crystal; symmetry; functional; remark; mixing energy relative to CoPd2Al3 and RuPd2Al3 in the P4/mmm structure [meV per atom]
Al6Pd4RuCo; #139; DFT (PBEsol); doubtful: the cell and its end members may not have kept one structure; 4.086